Si on C's site near the interface of SiO2 on 4H-SiC(11-20), 0.5 Å into the 4H-SiC from interface 1, at a site bonded to 4 Si; DFT-r2SCAN (remark: one site in one model; shallow levels aren't counted; includes a wider rearrangement of the stack; involves a charge that breaks a bond of the interface's own); stable charge state q at E$_{F}$ = E$_{V}$ (4H-SiC) 2 e; equilibrium defect charge with E$_{F}$ aligned to the bottom of the conduction band of 4H-SiC -2 e